Simulation summary

Ti5V3Al2N6 (No. 156), manganese at the vanadium position (site 1 of 3), 11.1% Mn | r2SCAN+rVV10 (remark: doubtful) | spin polarization around the Fermi energy 6.70 % | total spin magnetic moment of the cell 5.332 Bohr magnetons | largest local magnetic moment (spin contribution) 3.723 Bohr magnetons
(100) Mn2ZrGe2 surface (No. 139), 5.6 Å film | r2SCAN+rVV10 | spin polarization around the Fermi energy -16.58 % | largest local magnetic moment (spin contribution) 3.988 Bohr magnetons
LiAg3Ru2O6 (No. 12), aluminum at the ruthenium position, 1 in 6 | r2SCAN meta-GGA | spin polarization around the Fermi energy -92.91 %
VIrCoAl (No. 216) | r2SCAN+rVV10 (remark: doubtful: the average over energy may be far from the value at the Fermi level itself, and can even change the other way) | spin polarization around the Fermi energy 91.60 %